Computed values

Crystal; Space group; Case; Functional; Remark; Result
Rh(acac)(cod) adsorbed on Rh(111); -; acac: acetylacetonate, cod: 1,5-cyclooctadiene; RPBE//rev-vdW-DF2; the same calculation in rev-vdW-DF2 missed its lab check; "E_ads (negative if bound) 0.50 eV; formation energy relative to Rh(s), CH₄(g), H₂O(g) and H₂(g) 16.17 eV"
trimolybdenum silicide (Mo₃Si); No. 223; antisite Mo on the Si sublattice (MoSi); PBEsol + dilute-defect thermodynamics; not checked against measurements; "effective defect formation energy E_f,eff from the local Arrhenius slope of concentration at 300 °C, stoichiometric compound 1.83 eV; apparent defect formation energy at 300 °C, 0.2 at.% excess Mo 0.00 eV; apparent defect formation energy at 300 °C, 0.2 at.% excess Si 3.65 eV"